Simulation summary

formula	system	theory	mean density of states in a window of roughly ±0.2 eV centred on E_F [states/eV per atom]
BiCuO3	(100)-cut slab, slab thickness of about 10 Å, surface indexed in the ordered cell	DFT (PBEsol)	0.483